Within AM05, an In substitutional on Tl (In_Tl) (site 2 of 2) in AuTlSb (Pna21, orthorhombic) (substituted fraction x = 1/8) (remark: doubtful: it includes the strain energy of another functional's geometry) is found to have a substitution energy of -0.2 eV.
A Pt substitutional on Ir (Pt_Ir) in IrAl3 (P42/mnm, tetragonal) (substituted fraction x = 1/8) was studied in BLYP (remark: doubtful: it includes the strain energy of another functional's geometry), where its substitution energy equals 0.7 eV.
Au substituting for Ge in post-perovskite MgGeO3 (Cmcm) (1 in 6) was studied in vdW-DF-cx (remark: doubtful: it includes the strain energy of another functional's geometry), where its substitution energy equals 6.4 eV.
Within PBEsol, a Ta substitutional on Sn (Ta_Sn) in MnSn2 (manganese distannide) (I4/mcm, tetragonal) (substituted fraction x = 1/16) (remark: doubtful) is found to have a substitution energy of 0.7 eV.
Within MACE-MPA-0 (machine-learned potential), C substituting for N in Zr4PN2 (Cmcm) (1 in 8) is found to have a substitution energy of 1.6 eV.
Within r2SCAN+SOC, a Sn substitutional on Ga (Sn_Ga) (next to 1 As and 3 Sb) in ordered GaAs0.5Sb0.5 (Pmn21, orthorhombic) (substituted fraction x = 1/16) (remark: doubtful: it includes the strain energy of another functional's geometry) is found to have a substitution energy of 1.4 eV.
Within HSE06, a Hg substitutional on Zn (Hg_Zn) (site 4 of 4) in Cd2Zn4SSe5 (Cm, monoclinic) (substituted fraction x = 1/12) is found to have a substitution energy of 1.2 eV.
In substituting for Tl in Tl2AlF5 (Cmcm) (1 in 8) was studied in r²SCAN, where its substitution energy equals 0.4 eV.